Computed values

| compound | space group | theory | result |
|---|---|---|---|
| Y2Rh4Ga3 | Cmce | r2SCAN | maximum ρλ over the transport axes 52.1 ×10⁻¹⁶ Ω m² |
| LaCuAg | C2/m, No. 12 | r2SCAN | maximum ρλ over the transport axes 26.0 ×10⁻¹⁶ Ω m² |
| CaAuZnAl2 | Imm2, No. 44 | r2SCAN | maximum ρλ over the transport axes 11.9 ×10⁻¹⁶ Ω m² |
| Y3Pt3Ga8 | C2/m, No. 12 | r2SCAN | maximum ρλ over the transport axes 45.5 ×10⁻¹⁶ Ω m² |
| La6Ru2Rh | C2/m | r2SCAN | maximum ρλ over the transport axes 29.3 ×10⁻¹⁶ Ω m²; current spin polarization 31 % |
| Sc8C3O4N | R-3m, No. 166 | r2SCAN | maximum ρλ over the transport axes 28.3 ×10⁻¹⁶ Ω m² |
| Na3Ag4F8 | C2/m | r2SCAN | maximum ρλ over the transport axes 111 ×10⁻¹⁶ Ω m²; current spin polarization -6 % |
| RhGa2 | Cmcm | r2SCAN | maximum ρλ over the transport axes 35.3 ×10⁻¹⁶ Ω m² |